Compound & Functional & Energy difference ΔE with respect to the starting configuration [eV] \\
\hline
Si: silicon with 1 F, 3 Si and 1 H added, in charge state +2, structure f9f4e7 & PBEsol & 1.11 \\